Calculated properties

silicon carbide [#186], (4,1) stacking fault on (0001), 4H, Zhdanov sequence towards the Si face, periodic images of the fault 53 Å apart by HSE06 on r2SCAN geometries (remark: may be wrong, to judge by measurements) -> calculated band gap reduction 0.454 eV, valence band edge shift with respect to the perfect crystal 0.000 eV, conduction-band-edge shift with respect to the defect-free crystal, ΔE_CBM -0.454 eV